Calculated properties

## Ag2MgMn2O6 (R-3)
r2SCAN+U results
volume: 11.5 Å³/atom

## RhOsLa2As2O2 (P-4m2, no. 115)
r²SCAN results
volume: 18.2 Å³/atom